binding of the C$_{6}$H$_{4}$N$_{3}$⁻ anion to [Fe(H$_{2}$O)$_{6}$]²⁺ yielding [Fe(C$_{6}$H$_{4}$N$_{3}$)(H$_{2}$O)$_{5}$]⁺ + H$_{2}$O in water, ligand, in any protonation state: benzotriazole by LC-ωPBE-D3(BJ)/SMD//B3LYP-D4 with no outer waters (remark: the same calculation in ωB97M-V/SMD missed its lab check; the method's mean absolute error on like measurements is 8.8 log units) -> log10 K$_{assoc}$ at T = 25 °C 7.2
reaction [Zn(C$_{2}$H$_{3}$O$_{2}$)(H$_{2}$O)$_{5}$]⁺ + C$_{2}$H$_{3}$O$_{2}$⁻ ⇌ [Zn(C$_{2}$H$_{3}$O$_{2}$)$_{2}$(H$_{2}$O)$_{4}$] + H$_{2}$O in water, ligand, in any protonation state: acetate by r²SCAN-D4/SMD//B3LYP-D4 with no outer waters (remark: the same calculation in ωB97M-V/SMD missed its lab check; the method's mean absolute error on like measurements is 8.8 log units) -> log10 K$_{assoc}$ at T = 25 °C 5.9
[Zn(H$_{2}$O)$_{6}$]²⁺ + SO$_{3}$²⁻ = [Zn(SO$_{3}$)(H$_{2}$O)$_{5}$] + H$_{2}$O (aqueous), ligand, in any protonation state: sulfite by LC-ωPBE-D3(BJ)/SMD//B3LYP-D4 with no outer waters (remark: the same calculation in ωB97M-V/SMD missed its lab check; the method's mean absolute error on like measurements is 8.8 log units) -> log10 K$_{assoc}$ at T = 25 °C 15.3
complex formation equilibrium NH$_{2}$OH + [Cu(NH$_{2}$OH)(H$_{2}$O)$_{5}$]²⁺ ⇌ [Cu(NH$_{2}$OH)$_{2}$(H$_{2}$O)$_{4}$]²⁺ + H$_{2}$O in aqueous medium, ligand, in any protonation state: hydroxylamine by ωB97M-V/SMD//B3LYP-D4 with 12 explicit outer waters (remark: this method missed its lab check; the method's mean absolute error on like measurements is 1.8 log units) -> log10 K$_{assoc}$ at T = 25 °C 3.6, standard Gibbs free energy of reaction at 25 °C -20.7 kJ/mol
reaction [V(H$_{2}$O)$_{6}$]³⁺ + F⁻ ⇌ [VF(H$_{2}$O)$_{5}$]²⁺ + H$_{2}$O in aqueous solution by PBE0-D3(BJ)/SMD//B3LYP-D4 with 12 explicit outer waters (remark: the same calculation in ωB97M-V/SMD missed its lab check; the method's mean absolute error on like measurements is 2.2 log units) -> log10 K$_{assoc}$ at T = 25 °C 3.8
ligand-exchange equilibrium [Bi(H$_{2}$O)$_{8}$]³⁺ + C$_{2}$H$_{2}$N$_{3}$⁻ ⇄ [Bi(C$_{2}$H$_{3}$N$_{3}$)(OH)(H$_{2}$O)$_{4}$]²⁺ + 3 H$_{2}$O in aqueous medium, ligand, in any protonation state: 1,2,4-triazole by ωB97M-V/C-PCM//B3LYP-D4 with no outer waters (remark: the same calculation in ωB97M-V/SMD missed its lab check) -> log10 K$_{assoc}$ at T = 25 °C 21.9
solution-phase equilibrium C$_{6}$H$_{4}$O$_{2}$²⁻ + [Pb(H$_{2}$O)$_{6}$]²⁺ ⇌ [Pb(C$_{6}$H$_{4}$O$_{2}$)(H$_{2}$O)$_{2}$]⁰ + 4 H$_{2}$O (solvent: water), ligand, in any protonation state: catecholate by PBE0-D3(BJ)/SMD//B3LYP-D4 with no outer waters (remark: the same calculation in ωB97M-V/SMD missed its lab check; the method's mean absolute error on like measurements is 8.8 log units) -> log10 K$_{assoc}$ at T = 25 °C 30.6
aqueous-phase complexation of [ZrF$_{5}$(H$_{2}$O)]⁻ with F⁻ yielding [ZrF$_{6}$]²⁻ and H$_{2}$O by LC-ωPBE-D3(BJ)/SMD//B3LYP-D4 with no outer waters (remark: the same calculation in ωB97M-V/SMD missed its lab check; the method's mean absolute error on like measurements is 8.8 log units) -> log10 K$_{assoc}$ at T = 25 °C 15.7
aqueous equilibrium [Ni(H2O)6]²⁺ + C2H4O7P2⁴⁻ ⇌ [Ni(C2H4O7P2)(H2O)4]²⁻ + 2 H2O, ligand, in any protonation state: 1-hydroxyethane-1,1-diphosphonate by PBE0-D3(BJ)/SMD//B3LYP-D4 with 12 explicit outer waters (remark: the same calculation in ωB97M-V/SMD missed its lab check; the method's mean absolute error on like measurements is 2.2 log units) -> log10 K$_{assoc}$ at T = 25 °C 14.8
reaction [Cu(H$_{2}$O)$_{4}$]⁺ + NO$_{2}$⁻ ⇌ [Cu(NO$_{2}$)(H$_{2}$O)$_{3}$] + H$_{2}$O in water, ligand, in any protonation state: nitrite by r²SCAN-D4/SMD//B3LYP-D4 with no outer waters (remark: the same calculation in ωB97M-V/SMD missed its lab check; the method's mean absolute error on like measurements is 8.8 log units) -> log10 K$_{assoc}$ at T = 25 °C 10.1
reaction of [Co(H$_{2}$O)$_{6}$]³⁺ with CH$_{2}$N$_{5}$⁻ in water to give [Co(CH$_{2}$N$_{5}$)(H$_{2}$O)$_{5}$]²⁺ and H$_{2}$O, ligand, in any protonation state: 5-aminotetrazolate by r²SCAN-D4/SMD//B3LYP-D4 with no outer waters (remark: the same calculation in ωB97M-V/SMD missed its lab check; the method's mean absolute error on like measurements is 8.8 log units; a ligand is largely a radical, so the oxidation state is only formal) -> log10 K$_{assoc}$ at T = 25 °C 18.5
reaction of [Al(H$_{2}$O)$_{6}$]³⁺ with C$_{6}$H$_{12}$NO$_{4}$⁻ in water to give [Al(C$_{6}$H$_{13}$NO$_{4}$)(OH)(H$_{2}$O)$_{4}$]²⁺ and H$_{2}$O, ligand, in any protonation state: bicinate by r²SCAN-D4/SMD//B3LYP-D4 with 12 explicit outer waters (remark: the same calculation in ωB97M-V/SMD missed its lab check; the method's mean absolute error on like measurements is 1.9 log units) -> log10 K$_{assoc}$ at T = 25 °C 11.1
aqueous reaction of [Cu(H$_{2}$O)$_{4}$]⁺ with C$_{5}$H$_{5}$N to form [Cu(C$_{5}$H$_{5}$N)(H$_{2}$O)$_{2}$]⁺ and 2 H$_{2}$O, ligand, in any protonation state: pyridine by ωB97M-V/SMD//B3LYP-D4 with 12 explicit outer waters (remark: this method missed its lab check; the method's mean absolute error on like measurements is 1.8 log units) -> log10 K$_{assoc}$ at T = 25 °C 4.4, standard Gibbs free energy of reaction at 25 °C -25.3 kJ/mol
reaction [AlF$_{5}$(H$_{2}$O)]²⁻ + F⁻ ⇌ [AlF$_{6}$]³⁻ + H$_{2}$O in aqueous solution by ωB97M-V/C-PCM//B3LYP-D4 with no outer waters (remark: the same calculation in ωB97M-V/SMD missed its lab check) -> log10 K$_{assoc}$ at T = 25 °C 4.1
aqueous ligand exchange [In(H$_{2}$O)$_{6}$]³⁺ + C$_{4}$H$_{4}$O$_{6}$²⁻ → [In(C$_{4}$H$_{4}$O$_{6}$)(H$_{2}$O)$_{4}$]⁺ + 2 H$_{2}$O, ligand, in any protonation state: L-tartrate by LC-ωPBE-D3(BJ)/SMD//B3LYP-D4 with no outer waters (remark: the same calculation in ωB97M-V/SMD missed its lab check; the method's mean absolute error on like measurements is 8.8 log units) -> log10 K$_{assoc}$ at T = 25 °C 15.3
aqueous complex-formation reaction Cu(H$_{2}$O)$_{4}$⁺ + C$_{5}$HF$_{6}$O$_{2}$⁻ = Cu(C$_{5}$HF$_{6}$O$_{2}$)(H$_{2}$O)$_{2}$⁰ + 2 H$_{2}$O, ligand, in any protonation state: hexafluoroacetylacetonate by ωB97M-V/SMD//B3LYP-D4 with no outer waters (remark: this method missed its lab check; the method's mean absolute error on like measurements is 8.1 log units) -> log10 K$_{assoc}$ at T = 25 °C 4.1, standard Gibbs free energy of reaction at 25 °C -23.5 kJ/mol
[In(NH$_{3}$)$_{2}$(H$_{2}$O)$_{4}$]³⁺(aq) + NH$_{3}$(aq) ⇌ [In(NH$_{3}$)$_{3}$(H$_{2}$O)$_{3}$]³⁺(aq) + H$_{2}$O by r²SCAN-D4/SMD//B3LYP-D4 with 12 explicit outer waters (remark: the same calculation in ωB97M-V/SMD missed its lab check; the method's mean absolute error on like measurements is 1.9 log units) -> log10 K$_{assoc}$ at T = 25 °C 3.2
[In(NH$_{2}$OH)(H$_{2}$O)$_{5}$]³⁺(aq) + NH$_{2}$OH(aq) ⇌ [In(NH$_{2}$OH)$_{2}$(H$_{2}$O)$_{4}$]³⁺(aq) + H$_{2}$O, ligand, in any protonation state: hydroxylamine by DLPNO-CCSD(T)/CBS//B3LYP-D4 plus ωB97M-V/SMD solvation with no outer waters (remark: the same calculation in ωB97M-V/SMD missed its lab check; the method's mean absolute error on like measurements is 9.5 log units) -> log10 K$_{assoc}$ at T = 25 °C 4.1
[Cu(CN)(H$_{2}$O)$_{3}$](aq) + CN⁻(aq) ⇌ [Cu(CN)$_{2}$(H$_{2}$O)$_{2}$]⁻(aq) + H$_{2}$O, ligand, in any protonation state: cyanide by r²SCAN-D4/SMD//B3LYP-D4 with 12 explicit outer waters (remark: the same calculation in ωB97M-V/SMD missed its lab check; the method's mean absolute error on like measurements is 1.9 log units) -> log10 K$_{assoc}$ at T = 25 °C 12.2
complex formation equilibrium C$_{2}$H$_{3}$N + [Ni(H$_{2}$O)$_{6}$]²⁺ ⇌ [Ni(C$_{2}$H$_{3}$N)(H$_{2}$O)$_{5}$]²⁺ + H$_{2}$O in aqueous medium, ligand, in any protonation state: acetonitrile by PBE0-D3(BJ)/SMD//B3LYP-D4 with no outer waters (remark: the same calculation in ωB97M-V/SMD missed its lab check; the method's mean absolute error on like measurements is 8.8 log units) -> log10 K$_{assoc}$ at T = 25 °C 0.8
complex formation equilibrium C$_{7}$H$_{6}$N$_{2}$ + [Co(H$_{2}$O)$_{6}$]²⁺ ⇌ [Co(C$_{7}$H$_{6}$N$_{2}$)(H$_{2}$O)$_{5}$]²⁺ + H$_{2}$O in aqueous medium, ligand, in any protonation state: benzimidazole by r²SCAN-D4/SMD//B3LYP-D4 with 12 explicit outer waters (remark: the same calculation in ωB97M-V/SMD missed its lab check; the method's mean absolute error on like measurements is 1.9 log units) -> log10 K$_{assoc}$ at T = 25 °C 3.6
[Ni(H$_{2}$O)$_{6}$]²⁺ + SO$_{3}$²⁻ = [Ni(SO$_{3}$)(H$_{2}$O)$_{5}$] + H$_{2}$O (aqueous), ligand, in any protonation state: sulfite by ωB97M-V/SMD//B3LYP-D4 with no outer waters (remark: this method missed its lab check; the method's mean absolute error on like measurements is 8.1 log units) -> log10 K$_{assoc}$ at T = 25 °C 16.5, standard Gibbs free energy of reaction at 25 °C -94.1 kJ/mol
aqueous equilibrium [MnF4(H2O)2]⁻ + F⁻ ⇌ [MnF5]²⁻ + 2 H2O by PBE0-D3(BJ)/SMD//B3LYP-D4 with no outer waters (remark: the same calculation in ωB97M-V/SMD missed its lab check; the method's mean absolute error on like measurements is 8.8 log units) -> log10 K$_{assoc}$ at T = 25 °C 9.2
the aqueous equilibrium [Fe(H2O)6]³⁺ + C4H4O6²⁻ ⇌ [Fe(C4H4O6)(H2O)4]⁺ + 2 H2O, ligand, in any protonation state: L-tartrate by ωB97M-V/C-PCM//B3LYP-D4 with no outer waters (remark: the same calculation in ωB97M-V/SMD missed its lab check) -> log10 K$_{assoc}$ at T = 25 °C 37.2
[Mn(H$_{2}$O)$_{6}$]³⁺(aq) + NH$_{3}$(aq) ⇌ [Mn(NH$_{3}$)(H$_{2}$O)$_{5}$]³⁺(aq) + H$_{2}$O by ωB97M-V/C-PCM//B3LYP-D4 with no outer waters (remark: the same calculation in ωB97M-V/SMD missed its lab check) -> log10 K$_{assoc}$ at T = 25 °C 13.1
ligand-exchange equilibrium [Ce(HO$_{2}$)(H$_{2}$O)$_{7}$]³⁺ + HO$_{2}$⁻ ⇄ [Ce(HO$_{2}$)$_{2}$(H$_{2}$O)$_{5}$]²⁺ + 2 H$_{2}$O in aqueous medium, ligand, in any protonation state: peroxide by r²SCAN-D4/SMD//B3LYP-D4 with 12 explicit outer waters (remark: the same calculation in ωB97M-V/SMD missed its lab check; the method's mean absolute error on like measurements is 1.9 log units) -> log10 K$_{assoc}$ at T = 25 °C 12.0
complex formation equilibrium NH$_{3}$ + [Fe(H$_{2}$O)$_{6}$]²⁺ ⇌ [Fe(NH$_{3}$)(H$_{2}$O)$_{5}$]²⁺ + H$_{2}$O in aqueous medium by ωB97M-V/C-PCM//B3LYP-D4 with no outer waters (remark: the same calculation in ωB97M-V/SMD missed its lab check) -> log10 K$_{assoc}$ at T = 25 °C 4.9
[Bi(NH$_{3}$)$_{5}$(H$_{2}$O)$_{3}$]³⁺(aq) + NH$_{3}$(aq) ⇌ [Bi(NH$_{3}$)$_{6}$(H$_{2}$O)$_{2}$]³⁺(aq) + H$_{2}$O by PBE0-D3(BJ)/SMD//B3LYP-D4 with 12 explicit outer waters (remark: the same calculation in ωB97M-V/SMD missed its lab check; the method's mean absolute error on like measurements is 2.2 log units) -> log10 K$_{assoc}$ at T = 25 °C 1.4
binding of the C$_{3}$H$_{3}$N$_{2}$⁻ anion to [Mn(H$_{2}$O)$_{6}$]²⁺ yielding [Mn(C$_{3}$H$_{4}$N$_{2}$)(OH)(H$_{2}$O)$_{4}$]⁺ + H$_{2}$O in water, ligand, in any protonation state: pyrazole by ωB97M-V/SMD//B3LYP-D4 with no outer waters (remark: this method missed its lab check; the method's mean absolute error on like measurements is 8.1 log units) -> log10 K$_{assoc}$ at T = 25 °C 10.9, standard Gibbs free energy of reaction at 25 °C -62.0 kJ/mol
reaction [PtCl3(H2O)]⁻ + Cl⁻ ⇌ [PtCl4]²⁻ + H2O in aqueous solution by LC-ωPBE-D3(BJ)/SMD//B3LYP-D4 with no outer waters (remark: the same calculation in ωB97M-V/SMD missed its lab check; the method's mean absolute error on like measurements is 8.8 log units) -> log10 K$_{assoc}$ at T = 25 °C 6.6
[Ru(NH$_{3}$)$_{5}$(H$_{2}$O)]³⁺(aq) + NH$_{3}$(aq) ⇌ [Ru(NH$_{3}$)$_{6}$]³⁺(aq) + H$_{2}$O by ωB97M-V/SMD//B3LYP-D4 with 12 explicit outer waters (remark: this method missed its lab check; the method's mean absolute error on like measurements is 1.8 log units) -> log10 K$_{assoc}$ at T = 25 °C 6.1, standard Gibbs free energy of reaction at 25 °C -35.1 kJ/mol
[Al(H$_{2}$O)$_{6}$]³⁺(aq) + CH$_{4}$N$_{2}$O(aq) ⇌ [Al(CH$_{4}$N$_{2}$O)(H$_{2}$O)$_{5}$]³⁺(aq) + H$_{2}$O, ligand, in any protonation state: urea by DLPNO-CCSD(T)/CBS//B3LYP-D4 plus ωB97M-V/SMD solvation with no outer waters (remark: the same calculation in ωB97M-V/SMD missed its lab check; the method's mean absolute error on like measurements is 9.5 log units) -> log10 K$_{assoc}$ at T = 25 °C 2.6